Computed values

Q: What does r2SCAN, without spin-orbit coupling, averaged at 300 K, over all directions give for HgMgSe2 (space group I-42d, #122)?
A: The direction-averaged hole mass is 1.03 mₑ.